{"compound": "Co(BC4N4)2·2H2O", "space_group": "C2", "method": "r²SCAN+rVV10", "energy above the hull (EAH) [meV atom⁻¹]": 466, "cohesive energy (E_coh) [eV per atom]": 5.37, "calculated density [g/cm³]": 1.62}
{"compound": "Fe1 Mg1 O6 Pb2", "space_group": "R3", "method": "r²SCAN+U", "total magnetic moment per atom [Bohr magnetons per atom]": 0.00}
{"compound": "CuNiCrO4", "space_group": "Imma", "method": "r²SCAN+U", "3d orbital population per Cu atom (occupied states)": 9.2, "centroid of the occupied Cu 3d PDOS (EF = 0) [eV]": -3.50, "3d orbital population per Ni atom (occupied states)": 8.1, "centroid of the occupied Ni 3d PDOS (EF = 0) [eV]": -3.43, "3d orbital population per Cr atom (occupied states)": 4.0, "centroid of the occupied Cr 3d PDOS (EF = 0) [eV]": -2.70}
{"compound": "lithium triniobate", "space_group": "Cm", "method": "r²SCAN shifted to the HSE06 gap", "589 nm refractive index along an indicatrix axis inclined at 4° to a": 2.06, "n (E ∥ b, λ = 589 nm)": 2.14, "refractive index n for 589 nm light polarised almost normal to the a–b plane": 2.27}
{"compound": "SrRh2Ga9", "space_group": "P6/mmm", "method": "r2SCAN", "hyperbolic bandwidth [eV]": 0.00, "mean imaginary dielectric constant ε₂ due to interband transitions at wavelengths of 800 to 2500 nm": 25}
{"compound": "Cs2CdBr4", "space_group": "Pnma", "method": "HSE06", "computed minimum vertical gap between the valence and conduction bands [eV]": 4.51, "computed energy gap including spin-orbit interaction [eV]": 4.42}
{"compound": "PdF4", "space_group": "P2/c", "method": "r²SCAN+rVV10", "first-neighbor distance r(Pd–F) [Å]": 1.85}
{"compound": "Co9 Ni1 V2", "space_group": "P4/mmm", "method": "r2SCAN", "total magnetic moment per atom [Bohr magnetons per atom]": 0.87}
{"compound": "Cs1 Sb1 Sn1", "space_group": "P6_3mc", "method": "r²SCAN+rVV10", "energy above the hull (EAH) [meV atom⁻¹]": 0.0, "cohesive energy (E_coh) [eV per atom]": 2.80, "calculated density [g/cm³]": 5.08, "heat of formation with spin-orbit effects included [eV per atom]": -0.453}
{"compound": "Ba1 Mg1 Zn1", "space_group": "C2/m", "method": "r2SCAN", "modulus of the magnesium nuclear quadrupole coupling e²Qq/h [MHz]": 5.04, "highest-frequency Mg NQR line [MHz]": 1.45, "EFG tensor eigenvalue Vzz for Zn [×10²¹ V/m²]": 5.13, "Zn quadrupolar asymmetry parameter ηQ": 0.97, "modulus of the zinc nuclear quadrupole coupling e²Qq/h [MHz]": 15.1, "highest-frequency Zn NQR line [MHz]": 4.03}
{"compound": "YNiCu4", "space_group": "P-6m2", "method": "r2SCAN", "maximum ρλ over the transport axes [×10⁻¹⁶ Ω m²]": 14.9}
{"compound": "Cu2 Er1 Ga1 O7 Sr2", "space_group": "Ima2", "method": "r²SCAN+U", "average Bader charge of Sr [e]": 1.61, "average Bader charge of Er [e]": 2.20, "average Bader charge of Cu [e]": 1.10, "average Bader charge of Ga [e]": 1.84, "average Bader charge of O [e]": -1.35}
{"compound": "Au4 In4 Mg3", "space_group": "Immm", "method": "r2SCAN", "CIE L*": 92, "CIELAB red-green coordinate a*": 0.00, "b* (CIELAB color)": 4, "C*ab": 4}
{"compound": "Ni3PdN", "space_group": "Pm-3m", "method": "r2SCAN", "partial DOS of Ni 3d states at EF per eV and Ni atom": 1.51, "partial DOS of Pd 4d states at EF per eV and Pd atom": 0.65, "partial DOS of N 2p states at EF per eV and N atom": 0.43}
{"compound": "B3 Ba2 O9 Sc1 Zn1", "space_group": "P-1", "method": "r2SCAN", "C44 [GPa]": 39.0, "C55 [GPa]": 34.9, "C66 [GPa]": 42.8, "C14 [GPa]": 7.9, "C15 [GPa]": 1.5, "C16 [GPa]": 13.9}
{"compound": "PtO(PO4)", "space_group": "C2/c", "method": "r2SCAN", "remark": "metallic, and in good metals electrons carry most of the heat", "Pugh's ductility index (B/G)": 1.62, "longitudinal sound velocity vL [km/s]": 5.38, "transverse speed of sound [km/s]": 3.13, "vm [km/s]": 3.48, "T_Debye [K]": 459, "minimum lattice thermal conductivity [W/(m K)]": 1.3}
{"compound": "Cu1 Eu1 Sc1 Te3", "space_group": "Cmcm", "method": "r²SCAN+rVV10", "Eu atomic magnetic moment μ(Eu) [μ_B]": 6.90}
{"compound": "Hf1 Ra1 S3", "space_group": "Pm-3m", "method": "r²SCAN+rVV10", "average volume per atom [Å³ per atom]": 25.1}
{"compound": "Ag4 Ca1 In8", "space_group": "I4/mmm", "method": "r2SCAN", "intensity reflection coefficient at 450 nm [%]": 78, "intensity reflection coefficient at 550 nm [%]": 75, "intensity reflection coefficient at 633 nm [%]": 78, "intensity reflection coefficient at 650 nm [%]": 78}
{"compound": "As2 Ba1 In2 O7", "space_group": "R32", "method": "HSE06", "computed minimum vertical gap between the valence and conduction bands [eV]": 4.35, "computed energy gap including spin-orbit interaction [eV]": 4.35}
{"compound": "Mg3 Ni8 Y1", "space_group": "R3m", "method": "r2SCAN", "abs. cross section per particle volume (small sphere in water, 400–700 nm) [μm²/μm³]": 22, "abs. cross section per particle volume (small sphere in water, 700–1350 nm) [μm²/μm³]": 4.7}
{"compound": "Cs3Ir2H9", "space_group": "P63/mmc", "method": "r2SCAN", "5p orbital population per Cs atom (occupied states)": 6.0, "DOS-weighted average of E − E_VBM over occupied Cs 5p states [eV]": -8.24, "5d orbital population per Ir atom (occupied states)": 8.1, "DOS-weighted average of E − E_VBM over occupied Ir 5d states [eV]": -1.83, "1s orbital population per H atom (occupied states)": 1.2, "DOS-weighted average of E − E_VBM over occupied H 1s states [eV]": -3.31}
{"compound": "Au5 Pt1 Y6", "space_group": "Immm", "method": "r2SCAN", "wavelength at the reflectance minimum [nm]": 400, "reflectivity at the dip [%]": 29}
{"compound": "Cl6 Rb1 Sc1 Zn1", "space_group": "P-31c", "method": "r²SCAN+rVV10", "4p orbital population per Rb atom (occupied states)": 6.0, "DOS-weighted average of E − E_VBM over occupied Rb 4p states [eV]": -8.29, "3d orbital population per Zn atom (occupied states)": 10, "DOS-weighted average of E − E_VBM over occupied Zn 3d states [eV]": -4.63, "3d orbital population per Sc atom (occupied states)": 1.5, "3p orbital population per Cl atom (occupied states)": 5.6}